DFT results

Task: estimate the harmonic transition-state theory on r2SCAN+rVV10//rev-vdW-DF2 result for the decomposition step of surface-bound cyclic C(CHCH)CHCHCHCH to cyclic C(CHC)CHCHCHCH plus adsorbed H on Ir(111) (remark: the same calculation in rev-vdW-DF2 missed its lab check on barriers).
Answer: log10 of the forward rate constant in s⁻¹ (200 °C) 8.9, log10 of the forward rate constant in s⁻¹ (300 °C) 9.7, log10 of the forward rate constant in s⁻¹ (400 °C) 10.3 and log10 of the backward rate constant in s⁻¹ (300 °C, per site at unit coverages) 8.8

Q: What does harmonic transition-state theory on RPBE//rev-vdW-DF2 give for the reaction BH3* → BH2* + H* on Ru(0001) precovered with 11.8 F per nm² (1.02 nm² cell) (remark: the barrier may be too high, as the path starts above the reactants' lowest state)?
A: The log10 of the forward rate constant in s⁻¹ (200 °C) is -1.0, the log10 of the forward rate constant in s⁻¹ (300 °C) is 1.6, the log10 of the forward rate constant in s⁻¹ (400 °C) is 3.4 and the log10 of the backward rate constant in s⁻¹ (300 °C, per site at unit coverages) is 5.0.

Q: What does harmonic transition-state theory on RPBE//rev-vdW-DF2 give for the elementary step CH2CCHCCH2* → CH2CCHCCH* + H* at the Ni/Si-terminated (111) surface of NiSi (remark: the surface itself rearranges)?
A: The log10 of the forward rate constant in s⁻¹ (200 °C) is -0.7, the log10 of the forward rate constant in s⁻¹ (300 °C) is 1.7, the log10 of the forward rate constant in s⁻¹ (400 °C) is 3.4 and the log10 of the backward rate constant in s⁻¹ (300 °C, per site at unit coverages) is -1.2.

Task: estimate the harmonic transition-state theory on RPBE//rev-vdW-DF2 result for the reaction Al(acac)* → Al* + acac* on Rh(211) (acac: acetylacetonate).
Answer: log10 of the forward rate constant in s⁻¹ (200 °C) -6.1, log10 of the forward rate constant in s⁻¹ (300 °C) -2.7, log10 of the forward rate constant in s⁻¹ (400 °C) -0.4 and log10 of the backward rate constant in s⁻¹ (300 °C, per site at unit coverages) 3.2

Task: estimate the harmonic transition-state theory on r2SCAN+rVV10//rev-vdW-DF2 result for COOH(a) → COH(a) + O(a) on the Mo(321) facet (remark: the same calculation in rev-vdW-DF2 missed its lab check on barriers).
Answer: log10 of the forward rate constant in s⁻¹ (200 °C) 6.7, log10 of the forward rate constant in s⁻¹ (300 °C) 7.7, log10 of the forward rate constant in s⁻¹ (400 °C) 8.5 and log10 of the backward rate constant in s⁻¹ (300 °C, per site at unit coverages) -4.2

Task: estimate the harmonic transition-state theory on r2SCAN+rVV10//rev-vdW-DF2 result for cleavage of hydrogen from surface-bound SiH3Br, with SiH2Br and H both staying adsorbed, on tetragonal WSi2(112) terminated by silicon (remark: the same calculation in rev-vdW-DF2 missed its lab check on barriers).
Answer: log10 of the forward rate constant in s⁻¹ (200 °C) 7.5, log10 of the forward rate constant in s⁻¹ (300 °C) 8.2, log10 of the forward rate constant in s⁻¹ (400 °C) 8.6, log10 of the backward rate constant in s⁻¹ (300 °C, per site at unit coverages) -2.9 and log10 of the reaction probability per collision from the gas (300 °C) -3.8

Task: estimate the harmonic transition-state theory on RPBE//rev-vdW-DF2 result for dissociation of adsorbed SiF2 into SiF* and F* on Si-terminated NbSi2(10-12).
Answer: log10 of the forward rate constant in s⁻¹ (200 °C) 5.9, log10 of the forward rate constant in s⁻¹ (300 °C) 7.0, log10 of the forward rate constant in s⁻¹ (400 °C) 7.7, log10 of the backward rate constant in s⁻¹ (300 °C, per site at unit coverages) 6.1 and log10 of the reaction probability per collision from the gas (300 °C) 0.0

Task: estimate the harmonic transition-state theory on RPBE//rev-vdW-DF2 result for the reaction Ta(CO)3* → Ta(CO)2* + CO* on Al-terminated Al3Ta(110).
Answer: log10 of the forward rate constant in s⁻¹ (200 °C) -3.8, log10 of the forward rate constant in s⁻¹ (300 °C) -0.9, log10 of the forward rate constant in s⁻¹ (400 °C) 1.1 and log10 of the backward rate constant in s⁻¹ (300 °C, per site at unit coverages) 7.6